Simulation summary

## Bi2S2Te [R3m, rhombohedral]
DFT-LDA results
formation enthalpy: -0.38 eV atom⁻¹

## magnesium telluride [F-43m, cubic], at 3 GPa
r2SCAN meta-GGA results
hole eff. mass (directional harmonic avg.): 0.455 mₑ

## Mg2NiGaO6 [R3, rhombohedral], +1% biaxial strain in the (0001) plane
DFT (PBEsol) results
total magnetic moment per atom: 0.10 μB per atom

## Li2ZnSnS4 [P-42c]
r2SCAN meta-GGA results
ρ_calc: 3.198 g/cm3
⟨dNN⟩: 2.373 Å
lattice parameter along the a axis: 5.614 Å
cell parameter along the c axis: 10.75 Å
⟨dNN⟩ (Li site, 4-fold coordination): 2.416 Å
experimental value: Li2ZnSnS4 (phase not stated): density 3.173 g/cm³ (calculated from X-ray cell)

## C4H8N2O2Se [P-1, triclinic], +0.5% biaxial strain in the (010) plane
HSE06+D3 results
average volume per atom: 9.9 Å³ per atom

## Sn2CdO3 [P21/m]
rev-vdW-DF2 results
formation enthalpy: -1.25 eV atom⁻¹

## Ti3Ni3PtP4 [Cm, monoclinic]
BEEF-vdW results
theoretical minimum direct band gap: 0.787 eV

## MnO [Cm], at 2 GPa
HSE06 hybrid DFT results
total magnetic moment per atom: 0.00 μB per atom

## TaRu4 [I4/m, tetragonal]
DFT (PBEsol) results
average volume per atom: 14.2 Å³ per atom

## Ga3AlN3P [R3m, rhombohedral]
mBJ results
theoretical electronic band gap: 0.92 eV

## SrPb5Te6 [C2/m]
HSE06 hybrid DFT results
electron effective mass: 0.17 mₑ

## PtCuPTe2 [Cmc21], +1% biaxial strain in the (100) plane
DFT (PBEsol) results
average volume per atom: 21.3 Å³ per atom